When LiZrSe2 (P-3m1) (-0.75% [0001] uniaxial strain) is calculated with HSEsol, the lowest optical phonon at the zone centre (negative if imaginary) is 151.0 cm⁻¹.
We ran GGA-PBEsol on In2AlGaS4 (I-42m) and found that its density of states within about 0.2 eV of the Fermi level is 0.063 states/eV per atom, its shear modulus (Hill average) is 26.22 GPa, its Young's modulus (Hill average) is 64.52 GPa, its elastic constant C11 is 74.00 GPa, its elastic constant C12 is 24.61 GPa and its elastic constant C13 is 12.11 GPa.
We ran GGA-PBEsol on BaSr2Zn (P4/mmm) and found that its elastic Debye temperature is 158.8 K.
We ran r²SCAN on Ga3Al2BN6 (P3m1) and found that its volume is 10.2 Å³ per atom.
In the lab, IrBiTe (mayingite, Pa-3) shows a density of 12.77 g/cm³ (from X-ray cell). When ullmannite-type IrBiTe is calculated with r²SCAN, the density is 12.39 g/cm³, the mean distance to the nearest neighbour is 2.706 Å, the lattice constant a is 6.570 Å and the mean distance from the Bi site to its 4 nearest neighbours is 2.795 Å.
When Ga2Al2PSb3 (Fmm2) is calculated with HSE, the volume is 26.7 Å³ per atom.
When Si4C3Ge (P-43m) (pressurized to 4 GPa) is calculated with HSE, the density of states within about 0.2 eV of the Fermi level is 0.066 states/eV per atom.
When Pb3CdSnTe5 (R3m) is calculated with B3LYP (remark: doubtful: it relaxed to a cell whose proportions differ from the given one's by over 8%), the volume is 37.9 Å³ per atom.
When Li2PtO3 (C2/m) is calculated with SevenNet-l3i5 (machine-learned potential), the bulk modulus is 97 GPa.
We ran HSE on IrCuMg4 (P4/mmm) and found that its elastic constant C33 is 76.30 GPa, its elastic constant C44 is 14.56 GPa, its Poisson's ratio (Hill average) is 0.331, its longitudinal speed of sound in a polycrystal is 4.050 km/s, its transverse speed of sound in a polycrystal is 2.036 km/s and its elastic Debye temperature is 248.6 K.
We ran HSE12s on Ba2MnTeO6 (Fm-3m) (remark: not the ground state) and found that its calculated band gap is 3.17 eV.
When Sr3Ag2Sn2P4 (P-3m1) is calculated with PET-OMat-S (machine-learned potential), the elastic constant C44 is 24.47 GPa, the Poisson's ratio (Hill average) is 0.315, the longitudinal speed of sound in a polycrystal is 3.688 km/s, the transverse speed of sound in a polycrystal is 1.918 km/s and the elastic Debye temperature is 217.4 K.